Calculations on Co1 I2 O8 in Ama2 with r2SCAN+U yield a D_calc of 4.88 g/cc and a signed distance to the hull of all other phases (positive above) of 197 meV per atom. With DFT (r2SCAN), we obtain for Ag2 O6 Sb1 Ta1 in Imm2 an enthalpy of formation of -1.67 eV/atom. With DFT (r2SCAN), we obtain for C2 Cs12 Te5 in P-62m an enthalpy of formation of -0.92 eV/atom. Calculations on a (2 1 0)-oriented surface of Ca1 Ge2 O6 Sr1 in Pmn21 with DFT (r2SCAN) yield an E_surf of 0.99 J/m2. With DFT-LDA, we obtain for Fe1 Ni1 Y3 in C2/m a bulk modulus K of 67 GPa. Calculations on the (10-17) surface of NaInO2 in R-3m with DFT (r2SCAN) yield an E_surf of 0.92 J/m2. With r2SCAN+rVV10, we obtain for Cu1 Nb1 Si1 in P4/nmm (spin-restricted) a calculated band gap of 0.00 eV. Calculations on ScZr8Co9Ni3Sn9 in P31m (double counting: fixed, bands: pbesol, kelvin: 600) with PBEsol+DMFT at 600 K with a fixed double counting, paramagnetic yield an Eg (DMFT, paramagnetic) of 0.0 eV, a m*/m_DFT from DMFT of 1.67, a linear specific-heat coefficient γ (DMFT, per f.u.) of 144.1 mJ/(mol K²), a largest dynamically screened local magnetic moment along a single axis in the paramagnetic phase (DMFT) of 0.60 μB and a max. local √⟨m_z²⟩ (DMFT) of 1.48 μB. With DFT (r2SCAN), we obtain for Al1 Hf1 Mn2 in Fm-3m a G of 49 GPa and a Young's modulus of 123 GPa. Calculations on a (10-10)-oriented surface of Be2 C3 W2 in P63/mmc with DFT (r2SCAN) yield an E_surf of 2.18 J/m2. Calculations on O3 Pa1 Yb1 in Pnma with hybrid DFT (HSE06) yield a calculated band gap of 1.84 eV. Calculations on Al2 Ge1 O5 in Cmcm with hybrid DFT (HSE06) yield an enthalpy of formation of -2.57 eV/atom.